| Crystal | Space group | Case | Functional | Remark | ³¹P Fermi contact hyperfine constant [MHz] | Anisotropic part of the ³¹P hyperfine tensor, (A∥ − a_iso)/2 [MHz] |
|---|---|---|---|---|---|---|
| zinc-blende GaP | F4̄3m | P antisite on the Ga site (P_Ga), charge +1, spin 1/2, about C3v symmetry, nucleus: P with 1 P at 2.25 Å and 3 Ga at 2.39 to 2.43 Å, 3.92 Å from the atom with the most spin, mean of 3 alike | PBEsol on HSE06 geometries | the isotropic part lacks core polarization; in a test radical the isotropic part was over 25% off the all-electron value | 61.2 | 18.2 |
| ZB InP | - | In vacancy defect paired with a Se atom occupying a P lattice site (Vac_In–Se_P), charge -1, spin 1/2, about Cs symmetry, nucleus: P with 3 In at 2.55 Å, with the most spin | DD-PBE0 on HSE06 geometries | the isotropic part lacks core polarization | 227 | 220 |
| hafnon (HfSiO₄) | - | H interstitial defect paired with a P atom occupying a Si lattice site (Hᵢ–P_Si), charge -1, spin 1/2, about C1 symmetry, nucleus: P with 1 H at 1.40 Å and 4 O at 1.69 to 1.78 Å, part of the defect and with the most spin | HSE06 | this charge is never the stable one; the isotropic part lacks core polarization | 2359 | 137 |